crystal	case	method	remark	result
intermediate of the gas-phase ligand exchange Ni(CH2CHCH2)2 + SiH3N(CH3)2 → Ni(CH2CHCH2)(N(CH3)2) + SiH3CH2CHCH2	spin singlet, original and newly formed bonds coexisting	ωB97X-D3(BJ)	-	Ni–C distance (bond broken in the reaction) 2.15 Å; Ni–C Mayer BO (bond cleaved in the reaction) 0.87; Si–N distance (bond broken in the reaction) 2.16 Å; Si–N Mayer BO (bond cleaved in the reaction) 0.42; separation of the nickel and nitrogen atoms between which the reaction forms a bond 1.93 Å; Mayer bond index of the Ni-N bond that the reaction creates 0.56
gas-phase silylation NiCp(NO) + SiH4 → Ni(SiH3)(NO) + CpH	-	ωB97X-D3(BJ)	spin-contaminated	d(Ni-C) for the reacting bond of reactant 1 2.14 Å; Mayer's bond order for the reacting nickel-carbon bond in the first-listed reactant 1.74; net charge on the Ni atom in reactant 1 by Hirshfeld partitioning 0.17 e